With SCAN+rVV10, we obtain for the point defect Ir_Hf⁰ (next to 8 Zn) in Hf₄IrZn₃ (No. 47) (relative to the pure elements, supercell of 32 atoms) (remark: doubtful: it includes the strain energy of another functional's geometry) an E_form of 1.14 eV.
Calculations on the point defect Vac_Nb⁰ (site 1 of 3) in Nb₅Ge (No. 65) (Ge-rich case, periodic cell with 24 atoms) with r2SCAN+SOC (remark: doubtful: it includes the strain energy of another functional's geometry) yield an E_form of 1.40 eV.
With hybrid DFT (HSE06), we obtain for the point defect Vac_Nb⁰ in Hf₄NbN₄ (No. 87) (relative to the pure elements, supercell of 36 atoms) (remark: doubtful: it includes the strain energy of another functional's geometry) an E_form of 1.95 eV.
Calculations on the point defect Vac_Au⁰ (site 4 of 4) in Ba₂Au₅Ge₃ (No. 115) (relative to the pure elements, supercell of 30 atoms) with PET-OMat-S (machine-learned potential) yield an E_form of 0.71 eV.